rearranged configuration of a-InGaZnO₄ with surface OH after HF adsorption at 5.2 molecules/nm², removal of one surface atom as ZnF2(g), 1.16 nm² surface cell
functional: RPBE//r²SCAN+rVV10
remark: not checked against measurements; a rebuilt layer, which a real surface needn't reach; an upper bound; one patch of a glass that a learned potential made
ΔE_rem (minimum over sites found, any ligands supplied by the surface): 1.76 eV

quartz (SiO₂) (P3₂21), K hopping between interstitial positions, path: the lowest for long-range travel along one line, charge +1
functional: DFT (PBEsol)
remark: not checked against measurements
migration energy barrier: 0.05 eV

bare NiSi(010), in the setting Pnma, whose b is the shortest axis, O atom (in C4H10AlO; bonded to C and Al, and to Si of the surface) of reacted AlMe2(OiPr) (split into C4H10AlO (on Ni and Si) and CH3 (on Si)), coverage 0.44 per nm²
functional: r²SCAN ΔSCF on r²SCAN+rVV10 geometries
remark: its lab check passed, but had no case like this; the thin slab distorts; the surface is metastable, as it has a lower form; other products may be lower
O 1s core-level binding energy relative to EF (calibrated against one experimental peak): 532.54 eV

(2×1) phase of H-capped Si(001), reaction GeH3(g) + H* → GeH4(g) (abstraction by a radical) at a surface Si atom, 2.36 nm² supercell
functional: rev-vdW-DF2//r²SCAN+rVV10
remark: not checked against measurements
reactant adsorption energy (negative if bound): -0.25 eV
net energy change from isolated reactants to isolated products: -0.27 eV
relative energy of the adsorbed product state before desorption (separated reactants = 0): -0.46 eV
energy of desorption of the volatile reaction product: 0.19 eV

C₂H₂ on Rh(211)
functional: RPBE//rev-vdW-DF2
remark: the same calculation in rev-vdW-DF2 missed its lab check
ΔE_ads (negative for stable adsorption): -2.25 eV
E_f (vs. CH₄(g), H₂(g)): 2.29 eV

HfCl₄ on pristine cubic (bixbyite) In₂O₃(111), adsorbed as the whole molecule, 0.56 per square nanometre
functional: r²SCAN+rVV10
remark: partly dissociated, with a bond stretched by over 18%; at best metastable, as a reacted form is lower in r2SCAN+rVV10
sum of the net atomic Bader charges over the adsorbate: -0.13 e
change in vacuum level on adsorption: 0.66 eV

the gas-phase dissociative ionization e⁻ + CoH(chd) → CoH⁺ + chd + 2 e⁻, chd: 1,3-cyclohexadiene
functional: ωB97M-V//ωB97X-D3(BJ)
remark: not checked against measurements
thermodynamic threshold (T = 0 K): 9.58 eV

gaseous IrHCl2⁺, cation of: dichlorohydridoiridium
functional: ωB97M-V//ωB97X-D3(BJ)
ground state multiplicity M: 4

a-SiOₓ (x = 1.5, Si₄₄O₆₆ model), reaction Si-Si + HF → Si-F + H-Si of one molecule with one Si-Si bond, single reaction site chosen for low ETS, 2.33 Å bond, first shell of attacked Si: 2 O and 2 Si, of leaving Si: 2 O and 2 Si, θ at the leaving atom = 101°, 111° and 122° relative to the bond
functional: r²SCAN on r²SCAN+rVV10 geometries
remark: the same calculation in r2SCAN+rVV10 missed its lab check on reaction energies; the glass is a bond-switching model
net reaction energy E_rxn (reference: molecule in vacuum and empty glass matrix, negative values favorable): -0.82 eV

Langmuir–Hinshelwood step MoO₂I₂* + BH₂* → MoO₂I* + BH₂I* on Mo(321)
functional: rev-vdW-DF2
remark: this method missed its lab check; only an estimate, as no saddle converged
energy barrier measured from the isolated adsorbed reactants: 1.54 eV

monolayer MoS2, with one top S in 16 missing, etch step SF6(g) → F (on 3 Mo) + SF5 (near the surface, with no covalent bond to it), where the SF5 is held as an anion (SF6 breaking its S-F bond), 1.40 nm² surface cell
functional: r²SCAN+rVV10
remark: not checked against measurements
reactant adsorption energy (negative if bound): -0.31 eV
E(product) − E(separated reactants): -1.06 eV

amorphous HfO₂ sandwiched between TiN(001) electrodes with 5.2 additional O atoms/nm², added O atom (bonded to 2 Hf at 1.88 to 1.95 Å with an angle of 137°; 4.3 Å into the amorphous HfO2 from the electrode's outer plane) at interstitial O (4.3 Å into the amorphous HfO2 from the electrode's outer plane) in a stack
functional: PBEsol ΔSCF on r²SCAN geometries
remark: atoms' shifts narrowly missed their lab check; one small model of the interface; the stack has a lower, rebuilt form; includes a wider rearrangement of the stack; atoms move off their sites; the shift's zero is unsure by a few tenths of an eV
O 1s binding energy shift with respect to the average in defect-free amorphous HfO₂ at 3–5.5 Å from the metal: -0.47 eV
O 1s binding-energy shift excluding final-state screening, referenced to the average 3 to 5.5 Å from the metal in amorphous HfO₂ without the defect: -0.45 eV
final-state contribution to the O 1s core-level shift relative to the average line 3 to 5.5 Å from the metal in defect-free amorphous HfO₂: -0.02 eV

EtNH2 adsorbed on bare W(110), coverage 0.88 per nm², intact
functional: vdW-DF2
d_min(N_ads-W_surf): 2.37 Å

wurtzite-type AlN with indium on 16.7% of the cation sites, segregated to every second (0001) plane, Al₄₀In₈N₄₈ supercell, cell shape and volume relaxed to zero stress
functional: r²SCAN+rVV10
volume per cation site: 22.26 Å3
c/a ratio: 1.612
⟨u⟩: 0.3794

SF₄/(2×2)-O/Ru(0001) with a quarter monolayer of hcp-site O, adsorbed as the whole molecule, 0.99 per square nanometre
functional: r²SCAN+rVV10
remark: at best metastable, as a reacted form is lower in r2SCAN+rVV10; a bond of the surface opens
E_def,surf: 0.69 eV
adsorbate deformation energy: 0.77 eV
adsorbate-surface interaction energy E_int at the adsorbed geometry: -2.39 eV
non-local van der Waals contribution to the adsorption energy: -0.47 eV
zero-point energy change upon adsorption (ΔZPE): -0.01 eV
maximum adsorbate vibrational wavenumber (harmonic approximation): 713 1/cm

amorphous In-Ga-Zn oxide (In:Ga:Zn = 1:1:2), Ga atom (bonded to 5 O at 1.83 to 2.25 Å), defect-free, quenched sample 3
functional: r2SCAN meta-GGA
remark: such values missed their lab check; a learned potential made the glass
gallium-71 quadrupolar coupling C_Q: 26.4 MHz
η (EFG): 0.05

reactant complex of the gas-phase ligand exchange SiH3N(CH3)2 + Al(C2H5)3 → SiH2(CH2CH3)(N(CH3)2) + AlH(C2H5)2, in the singlet electronic state
functional: ωB97X-D3(BJ)
aluminum–hydrogen distance for the bond that the reaction forms: 3.29 Å
Mayer bond order for the aluminum–hydrogen bond established in the course of the reaction: 0.00

W-doped In₂O₃ (Ia-3, 9.5×10²⁰ cm⁻³, 3.12% of In sites substituted), periodically repeated neutral dopants, site with 6 O neighbors and point symmetry 2, r2SCAN lattice constants of the pristine host, no SOC
functional: r2SCAN meta-GGA
remark: not checked against measurements; another form is close in energy, and other methods may prefer it
impurity scattering potential for electrons (rms matrix element times cell volume) at q = 0.62 Å⁻¹ and 1.21 eV from the conduction band edge: 40 eV Å³

bare Cu(111), reacted InMe3 (split into CH3In (on Cu) and 2 × CH3 (on Cu)), coverage 1.14 per nm²
functional: r²SCAN on r²SCAN+rVV10 geometries
remark: other products may be lower
post-adsorption work function φ: 3.85 eV

Al1 Ru1 (Pm3̄m), freestanding (100) thin film (t = 0.75 nm), 5 atomic layers thick, Al-terminated top and bottom, top side covered with 5.6 ordered F adatoms per nm²
functional: r2SCAN meta-GGA
perpendicular offset Δz of F above the highest-lying atom of the film: 1.68 Å
shortest F–Al adsorbate–substrate distance: 1.68 Å

clean (0001) facet of Co, reaction Hf(NMe2)4 → C8H23HfN4* + H* (by C-H scission; Hf(NMe2)4 = tetrakis(dimethylamido)hafnium) at a full inhibitor layer of acetylacetone (enol) (bound by Hacac → C5H7O2* + ½ H2; 2.7 per nm²), 1.47 nm² supercell, gas pressure 10 Pa
functional: transition-state theory on rev-vdW-DF2//r²SCAN+rVV10
remark: not checked against measurements; from a constrained structure, not a true saddle; the inhibitors move aside, over an unknown barrier; with estimated vibrations
Arrhenius Ea of the reaction from the adsorbed state at 250 °C: 1.70 eV
log10 of the forward rate constant from the adsorbed state (s⁻¹) at 250 °C: -6.4
base-10 logarithm of the reactive sticking coefficient, 250 °C: -20.7

La-doped tetragonal (P42/nmc) Hf₀.₅Zr₀.₅O₂ with La on 12.5% of cation sites and compensating vacancies on 3.12% of O sites, film constrained in plane to the (001) net of the polar phase, biaxially strained by 0%, own lowest-energy orientation, alloy modeled by one Hf₁₄Zr₁₄La₄O₆₂ SQS
functional: r²SCAN+rVV10
remark: the tetragonal cell is distorted, and is tetragonal only on average
Q_Bader(La), mean: 2.14 e
Q_Bader(Hf), mean: 2.73 e
Q_Bader(Zr), mean: 2.69 e
Q_Bader(O), mean: -1.36 e

ferroelectric orthorhombic HfO₂, Sn replacing Hf
functional: r²SCAN with HSE06 band edges
remark: a further charge may be stable
maximum stable charge state, q_max: 0.00 e
lowest stable charge state q: -2 e